Calculated properties

## SnPdCs [I-42m]
DFT (r2SCAN) results
net spin moment: 0.00 μB per atom

## Tl4SmLi3 [P4/mmm]
DFT (r2SCAN) results
density ρ: 8.97 g/cc
DOS at the Fermi level: 0.392 per eV per atom

## Ir2BeGa [Fm-3m], no spin
DFT (r2SCAN) results
volume per atom: 12.4 Å³ per atom

## Cs3Rb2S5C5N5 [P1]
DFT (r2SCAN) results
net spin moment: 0.00 μB per atom

## HgPt4Gd [F-43m]
the free ion's multiplets results
theoretical free-ion effective moment per f ion at room temperature: 7.9 μB

## BeNaH3 [P21]
DFT (r2SCAN) results
formation enthalpy: -0.26 eV/atom

## Cr5Li4O11 [C2/m]
DFT (r2SCAN) results
remark: the magnetic order is undecided
maximum local moment m_max: 2.36 μB
μ_0M_s: 0.38 T
absolute DOS spin polarization at EF: 90 %
magnetic energy difference ΔE = E_other − EFM (lowest-energy other order): -19.1 meV per magnetic atom

## Cu2MgS2 [P-3m1]
r2SCAN+rVV10 results
density ρ: 4.68 g/cc
signed distance to the hull of all other phases (positive above): 61 meV/atom
cohesion energy: 4.00 eV/atom

## mixed-valence perovskite AuCsI3
HSE06 under pressure (with r2SCAN's cells and pressures) results
HSE06 band gap volume deformation potential: 4.72 eV
dE_g/d ln V of the lowest direct gap (HSE06): 4.48 eV

## BaSrScZr2N5 [Imm2]
DFT (r2SCAN) results
formation enthalpy: -1.42 eV/atom

## Te3S9 [R3]
r2SCAN+rVV10 results
calculated direct gap Eg^dir: 1.94 eV

## Lu3RbO4F2 [P-3m1]
DFT (r2SCAN) results
calculated VBM–CBM gap: 3.34 eV